Simulation summary

ordered Ta0.25Nb1.75Pt in I4mm | PET-OMat-S (machine-learned potential) | formation energy -0.37 eV per atom
CsRbTeF6 in P3 | PBEsol | volume 18.8 Å³ per atom
D022 VNi3 in I4/mmm | r2SCAN+rVV10 | resistivity times mean free path, ρλ (in the basal plane) 12.51 10⁻¹⁶ Ω m² | resistivity times mean free path, ρλ (along c) 11.33 10⁻¹⁶ Ω m²
Sr2MgSe3 in Immm | HSE06 | density 4.412 g/cm³ | mean distance to the nearest neighbour 2.912 Å | lattice constant a 4.212 Å | lattice constant b 6.134 Å | lattice constant c 12.72 Å | mean distance from the Sr site to its 6 nearest neighbours 3.078 Å
Mg2STe in R3m | r2SCAN | lowest optical phonon at the zone centre (negative if imaginary) 31.18 cm⁻¹
ZnAl2SnO6 in P-3m1 | LDA (remark: doubtful: it includes the strain energy of another functional's geometry) | formation energy -2.41 eV per atom
TaSi in Cmcm | HSE06 | lowest optical phonon at the zone centre (negative if imaginary) 146.7 cm⁻¹
TiMoS4 in R3m | rVV10 | bulk modulus 52 GPa
AuCuIn2Se4 in I-4 | r2SCAN+D3(BJ) | formation energy -0.44 eV per atom
K2Cd2OSe2 in C2/m | HSE06 | calculated band gap 2.30 eV
TiPtSSe3 in Pm, +0.75% (100) biaxial strain | r2SCAN+rVV10 | calculated band gap 0.20 eV
FePt2Cu in P4/mmm | WC | density of states within about 0.2 eV of the Fermi level 0.617 states/eV per atom | mean Fermi velocity 5.215 10⁵ m/s | spin polarisation near the Fermi level -35.66 % | largest spin moment on one atom 3.026 μB
zircon-type YVO4, uniaxial strain ε = +1.5% along [001] | HSEsol | calculated smallest direct gap 4.326 eV [experimental value: unstrained YVO4 (I41/amd): band gap = 3.8 eV]
Ga5Al2PAs6 in R3m | r2SCAN | calculated band gap 1.36 eV
MgScCu4 in F-43m, +2% uniaxial strain along [111], other dimensions held | HSE06 | lowest optical phonon at the zone centre (negative if imaginary) 103.5 cm⁻¹
ordered AgIn0.5Ga0.5 in P4/mmm, in the unit cell of Mg2InGa | PBEsol | density of states within about 0.2 eV of the Fermi level 0.396 states/eV per atom
TiGaSi in Cmcm, +1.2% biaxial strain in the (001) plane | HISS | density of states within about 0.2 eV of the Fermi level 0.305 states/eV per atom | energy relative to the unstrained cell 3.451 meV/atom | mean in-plane stress, positive in tension 3.212 GPa
TiPtGe in P-6m2 | MS-B86bl | density of states within about 0.2 eV of the Fermi level 0.401 states/eV per atom
Cs2PbZnF6 in Fm-3m | PET-MAD-S 1.6+D3(BJ) (machine-learned potential) | lowest optical phonon at the zone centre (negative if imaginary) 74.82 cm⁻¹
SnSiC in P-3m1, on the lattice of GeSiC | AM05 | density of states within about 0.2 eV of the Fermi level 0.143 states/eV per atom
rocksalt ScN, +1.5% (110) biaxial strain | HSE06 | lowest optical phonon at the zone centre (negative if imaginary) 264.7 cm⁻¹
C15 TiCo2 in Fd-3m | HSE06 | calculated band gap 0.00 eV
ordered PbS0.4Se0.6 in I4/mmm, +1.5% (001) biaxial strain | HSE06 | lattice constant a 4.376 Å | lattice constant c 30.33 Å | density 7.645 g/cm³ | mean distance to the nearest neighbour 3.001 Å | shortest distance from Pb to its first shell of neighbours 2.930 Å | longest distance from Pb to its first shell of neighbours 3.103 Å
KAgB2O4 in Cm | PBEsol | volume 15.1 Å³ per atom